Q: What does rev-vdW-DF2//r2SCAN+rVV10 give for the reaction C4H9S* → C4H8 + S* + H* at a full inhibitor layer of butanethiol (bound by BuSH + NH2* → C4H9S* + NH3; 3.8 per nm²) on aminated monoclinic HfO2(001), with 3.8 bridging NH2 and 3.8 bridging OH per nm² (1.06 nm² cell) (remark: r2SCAN+rVV10 missed its lab check on layers' densities and losses; other bonds change too; the slab has a lower form)?
A: The reaction energy to the adsorbed products is 1.68 eV, the reaction energy after desorption of the gaseous product is 2.10 eV and the energy required to desorb the gaseous product is 0.42 eV.

Q: What does r2SCAN+rVV10 give for the reaction Ru(cymene)(chd) → Ru(cymene)* + chd* (Ru(cymene)(chd) = (1,3-cyclohexadiene)(p-cymene)ruthenium) at a full inhibitor layer of butanethiol (bound by BuSH → C4H9S* + ½ H2; 5.6 per nm²), less one molecule per cell, on clean TiN(100) (slab cell with a surface area of 1.78 nm²) (remark: not checked against measurements; from a constrained structure, not a true saddle; the reference layer relaxed to a lower form)?
A: The energy of the transition state with respect to the separated reactants is 8.00 eV and the E_a from the adsorbed state is 8.68 eV.